Computed values

A Zn atom (neighbours O at 1.91, 1.93 and 2.04 Å; H at 1.70 Å; nearest metal Zn at 2.97 Å; 1.7 Å from the defect) at an O vacancy holding two H (charge +2; as one H on metal and a hydroxyl; the missing O was bonded to 3 In and 1 Zn; nearest metals Zn at 1.9 Å, In at 2.2 Å, In at 2.2 Å, In at 2.7 Å and Zn at 3.3 Å) in amorphous In-Zn oxide (In:Zn = 1:1) was studied in LAK on r2SCAN geometries (remark: such values missed their lab check; a learned potential made the glass; the structure isn't a minimum in HSE06), where its QCC C_Q for Zn-67 equals 18.8 MHz and its EFG asymmetry parameter η equals 0.30.
the anatase polymorph of TiO2 doped substitutionally with 1 Er (for Ti) and interstitially with 1 H per 8 formula units (lowest-energy arrangement identified, unstressed, Cm, a ≤ b in the ideal anatase setting) was studied in PBEsol on r2SCAN+rVV10 geometries (remark: not checked against measurements), where its mean O Born charge Z* parallel to a equals -2.91 e, its bb component of the Born effective charge tensor averaged over O sites equals -3.06 e, its mean oxygen Born dynamical charge along c equals -2.68 e, its mean H Born charge Z* parallel to a equals 0.35 e, its bb component of the Born effective charge tensor averaged over H sites equals 0.77 e and its mean hydrogen Born dynamical charge along c equals 0.39 e.
A Cl atom (in Cl3Hf; bonded to Hf; one of 3 alike) of the adsorbed product of the step Si-H* + HfCl4 → Si-HfCl3* + HCl on hydrogen-passivated Si(111) surface with one H per outermost Si atom (surface concentration Γ = 0.87 nm⁻²) was studied in r2SCAN+rVV10 (remark: the product may have lower forms), where its bond distance R(Cl–Hf) equals 2.30 Å and its vertical position with respect to the top non-H surface atom prior to adsorption equals 3.4 Å.
The point defect Ag_C in cubic diamond (C) (energetically preferred configuration in each charge state) was studied in DD-r2SCAN (remark: the spin is unsure), where its lowest eigenvalue of the elastic dipole tensor in charge state -1, with the Fermi level at the VBM (positive for lattice expansion) equals 37.5 eV, its intermediate principal double-force moment of the defect (elastic dipole, positive = expansive), charge -1, Fermi level at the top of the valence band equals 37.5 eV and its largest principal elastic dipole component, q = -1, Fermi level referenced to and set at the VBM (positive sign for lattice dilation) equals 51.6 eV.
the aqueous cleavage of the Si-O bond of SiF3-OSi(OH)3 (a cluster model of SiO2) by H2F3⁻ (3 further explicit waters, etchant at 1 mol/L, associative path) was studied in ωB97M-V/SMD//B3LYP-D4 (remark: this method missed its lab check), where its electronic part (gas phase) of the Gibbs activation barrier at 25 °C equals 140.2 kJ/mol, its continuum solvation contribution to ΔG‡ at 25 °C equals -127.1 kJ/mol, its ZPE correction to the activation free energy at 25 °C equals 1.9 kJ/mol, its thermal enthalpy component of the free energy barrier at 25 °C equals -0.6 kJ/mol and its contribution of the entropy of activation to ΔG‡ at 25 °C (−TΔS‡) equals 2.3 kJ/mol.
Within HSE06-D3(BJ)//r2SCAN+rVV10, the etch step *PH + HI(g) → I (on 1 P) + *PH-H (HI splitting its H-I bond) on InP(100)-(2×2), ending in P dimers with one H each (1.39 nm² supercell) (remark: not checked against measurements; other bonds change too) is found to have a net energy change ΔE from infinitely separated reactants to the lowest-energy product structure found for the same dissociation (whether or not bonded as in the equation) of -1.42 eV.
A C atom (bonded to 3 H and N; one of 6 alike) of intact adsorbed SiH(NMe2)3 on bare Rh(111) (coverage 1.01 per nm²) was studied in RPBE ΔSCF on r2SCAN+rVV10 geometries (remark: its lab check passed, but had no case like this; partly dissociated, with a bond stretched by over 18%; at best metastable, as a reacted form is lower), where its C 1s core-electron binding energy (CEBE) from EF on a scale anchored to one measured line equals 284.90 eV.
The point defect Cu_i in ZrB2 [P6/mmm] was studied in PBEsol on r2SCAN geometries (remark: not checked against measurements; may not be converged with the cell's size; it pushes an atom of B off its site), where its dissolution energy of Cu, referenced to bulk Cu equals 6.76 eV.